First-principles data

[r2SCAN+rVV10] FeMn₂Pd₉ (space group P3̄m1, #164), keeping the Mn₂FeNi₉ lattice: density of states within about 0.4 eV of the Fermi level = 0.581 states/eV per atom, spin polarisation near the Fermi level = 4.87 %, largest spin moment on one atom = 3.730 μB
[r2SCAN meta-GGA] Al₃CuTi₂W₁₀ (space group Fmm2, #42), biaxially strained by +3% in the (001) plane: density of states within about 0.4 eV of the Fermi level = 0.742 states/eV per atom, energy relative to the unstrained cell = 40.39 meV/atom, mean in-plane stress, positive in tension = 13.43 GPa
[DFT (PBEsol)] Hf₄Ir₄Mo₃WZr₄ (space group P4̄3m, #215), biaxially strained by +3% in the (001) plane: density of states within about 0.4 eV of the Fermi level = 0.808 states/eV per atom, energy relative to the unstrained cell = 34.38 meV/atom, mean in-plane stress, positive in tension = 10.22 GPa
[DFT-LDA] Ir₈Ni₃ (space group C2/m, #12), 5 GPa: density of states within about 0.4 eV of the Fermi level = 1.177 states/eV per atom
[AM05] AlNi₁₂Si₃ (space group P4/mmm, #123), uniaxially strained by +4.5% along [001]: density of states within about 0.4 eV of the Fermi level = 0.855 states/eV per atom
[rVV10] ordered Si₁.₅Sn₀.₅C (space group P3m1, #156): density of states within about 0.4 eV of the Fermi level = 0.120 states/eV per atom
[DFT (PBEsol)] Ca₂NiO₄ (space group I4/mmm, #139), ferromagnetic: density of states within about 0.4 eV of the Fermi level = 0.888 states/eV per atom, spin polarisation near the Fermi level = -16.86 %, largest spin moment on one atom = 0.143 μB
[r2SCAN+D3(BJ)] SeSn₂TaTe₇V (space group Pm, #6): density of states within about 0.4 eV of the Fermi level = 0.462 states/eV per atom